Calculations on an O atom (bonded to 1 In, 2 Ga and 1 Zn; 3.38 Å from the defect) at interstitial H (charge -1; as a hydroxyl; nearest metals Ga at 2.4 Å, Zn at 2.7 Å, Ga at 2.9 Å, In at 3.1 Å and In at 3.2 Å) in amorphous In-Ga-Zn oxide (In:Ga:Zn = 1:3:2) with HSE06 on r2SCAN geometries (remark: such values missed their lab check; a learned potential made the glass; metals trap two of the electrons, and in HSE06 such forms are almost never as stable as charge +1; includes a lasting rearrangement of the glass) yield a quadrupole coupling C_Q of ¹⁷O of 3.10 MHz.
With r2SCAN+rVV10, we obtain for (001)-oriented polar orthorhombic Hf0.5Zr0.5O2 (space group Pca2_1) between short-circuited (110)-oriented tungsten electrodes (8 cation planes thick, ordered alloy, bcc W strained to fit the film, single domain, polarization counted from cubic fluorite, with Si in place of all the outermost cations at its top interface, polarized away from the top interface) (remark: not checked against measurements) a mean out-of-plane polar cation-anion offset in the bulk of 0.29 Å.
Calculations on gaseous SiH (name: silylidyne radical) with ωB97X-D3(BJ) yield a Si-H distance of 1.526 Å.
Calculations on a polar Pca2_1 ZrO2(001) slab between the N faces of two MoN(0001) electrodes shorted together (single-domain slab with 8 cation planes, MoN in the NiAs structure strained to fit it, atomically abrupt interfaces, polarization measured from the cubic fluorite structure) with RPBE on r2SCAN+rVV10 geometries (remark: the same calculation in r2SCAN+rVV10 missed its lab check; the electrode is strained by up to 7.6%; an electrode reconstructed; includes any change in the interface's bonding) yield a change in the electron barrier on polarization switching (pointing away from the electrode minus toward it) of -1.37 eV.